Simulation summary

r2SCAN gives a F-on-N substitution neighboring a Mg-on-Ga substitution in hexagonal GaN (charge state +1) an average net Bader charge of 2 gallium atoms at a distance of 4.0 Å from the defect centre of 1.61 e and an average net Bader charge of 2 nitrogen atoms at a distance of 4.0 Å from the defect centre of -1.60 e.
r2SCAN predicts that an O-on-As substitution neighboring interstitial H in zinc blende AsGa (#216) (charge state 0) has a net Bader charge of one gallium atom located 6.2 Å from the centre of the defect of 0.67 e.
r2SCAN on r2SCAN+rVV10 geometries gives a surface Ga atom (bonded to 3 O, and to N of the adsorbate; 1.8 Å below the adsorbate-free surface's top heavy atom) beside reacted Ta(NMe2)5 (split into C8H24N4Ta (on Ga and O) and C2H6N (on Ga)) on bare a-InGaZnO$_4$ (θ = 0.86 nm⁻²) (remark: one small patch, and a learned potential made the glass; other products may be lower) a net Bader charge of the gallium atom in the ground state of 1.84 e and a net Bader charge of the core-ionized gallium atom, core-hole charge included of 2.21 e.
r2SCAN gives a F-on-O substitution neighboring interstitial H in beta-Ga$_2$O$_3$ (#12) (O site (3 × Ga, 1.84–1.94 Å), q = 0) a net Bader charge of one gallium atom located 1.5 Å from the centre of the defect of 1.81 e, a net Bader charge of one gallium atom located 2.2 Å from the centre of the defect of 2.00 e, an average net Bader charge of 3 oxygen atoms at a distance of 2.6 Å from the defect centre of -1.30 e, a net Bader charge of one gallium atom located 2.6 Å from the centre of the defect of 1.89 e, a net Bader charge of one oxygen atom located 2.8 Å from the centre of the defect of -1.30 e and an average net Bader charge of 2 oxygen atoms at a distance of 2.9 Å from the defect centre of -1.29 e.
r2SCAN gives C on As's site in CuAu-I ordered InGaAs2 (P-4m2) (In and Ga in alternate (001) planes (the real alloy is mostly random), charge -1, atom: Ga with 1 C at 2.03 Å and 3 As at 2.54 to 2.57 Å, 2.0 Å from the defect) a net Bader charge on Ga in the ground state of 0.83 e and a change in Ga Bader charge relative to the perfect crystal of 0.15 e.
r2SCAN+rVV10 gives Ga single atom + V_S(top) + V_S(bottom), same column, in free-standing 1H-MoS$_2$ monolayer (where the atom settles on the sheet) a Q$_B$(Ga) of 0.44 e, an atomic moment of gallium by Hirshfeld analysis of 0.02 μB, a total magnetic moment of 1 μB and a minimum Ga–Mo distance of 3.16 angstrom.
r2SCAN predicts that Ga on In's site next to interstitial F in bixbyite In2O3 (Ia-3) (charge -1, on the In site with 6 O at 2.18 Å, atom: Ga with 6 O at 1.92 to 2.08 Å, part of the defect) has a net Bader charge on Ga in the ground state of 1.96 e.
r2SCAN (VASP) gives Ga on Al's site at the coherent twin boundary on (111) in Al (Fm-3m) a Bader charge of Ga at the site nearest the fault plane of -0.8 e, a d$_{min}$(Ga–Al) at the site closest to the fault plane of 2.828 angstrom, a Ga off-site displacement (site nearest the fault plane) of 0.00 angstrom, a QTAIM charge of Ga at a site remote from the fault of -0.8 e, a d$_{min}$(Ga–Al) far from the fault of 2.831 angstrom and a Ga off-site displacement (far from the fault plane) of 0.00 angstrom.
r2SCAN+rVV10 gives one Ga atom on freestanding single-layer h-BN with an isolated B monovacancy (where the atom settles on the sheet) a Q$_B$(Ga) of 1.66 e, an atomic moment of gallium by Hirshfeld analysis of 0.00 μB, a total magnetic moment of 0 μB and a minimum Ga–N distance of 1.77 angstrom.
r2SCAN gives a C-on-Al substitution neighboring a Ga-on-Al substitution in corundum (Al$_2$O$_3$) (charge +1, atom: Ga with 6 O at 1.81 to 2.35 Å, part of the defect) a net Bader charge on Ga in the ground state of 1.98 e.
r2SCAN gives Ga_i in amorphous Al$_2$O$_3$ (charge state +2, averaged over the lowest-energy site in each cell) (remark: a learned potential made the glass) a Q$_B$(Ga) of 1.37 e and a total magnetic moment of 1 μB.
r2SCAN on r2SCAN+rVV10 geometries predicts that a Ga atom (bonded to 3 C, and to O of the surface) of intact adsorbed GaMe3 on α-cristobalite SiO2(101) with 2.4 OSiMe3 and 2.4 OH per nm² (coverage 0.61 per nm²) (remark: one of several forms of this termination) has a net Bader charge of the gallium atom in the ground state of 1.31 e, a net Bader charge of the core-ionized gallium atom, core-hole charge included of 1.59 e and a Bader electron gain ΔN of the adsorbate in response to core ionization (overestimates the transferred charge) of 0.14.
r2SCAN+rVV10 predicts that single Ga atom on suspended single-layer 1T-SnS$_2$ with one V_S in the top face (adsorption site on approach from below) has a Q$_B$(Ga) of 0.65 e, an atomic moment of gallium by Hirshfeld analysis of 0.02 μB, a total magnetic moment of 1 μB and a minimum Ga–S distance of 2.58 angstrom.
r2SCAN+rVV10 predicts that single Ga atom on suspended single-layer 1T-HfS$_2$ with one V_S in the top face (adsorbed from above) has a Q$_B$(Ga) of 0.25 e, a minimum Ga–S distance of 2.69 angstrom and a minimum Ga–Hf distance of 3.36 angstrom.